Simulation summary

[r2SCAN] K2GeH6 in Fm-3m: net magnetization = 0.00 μB/atom
[r2SCAN] IrCuSi₂ in Pmn2₁, #31: atomic volume = 13.8 Å³/atom
[GW (G₀W₀@HSE06)] Sc₂Ge₂TeF₁₃ in P1̄, #2, start: HSE06: calculated bandgap energy = 4.43 eV
[r2SCAN+rVV10] TiSn₃Sb₅ in P4/m, #83: atomic volume = 26.7 Å³/atom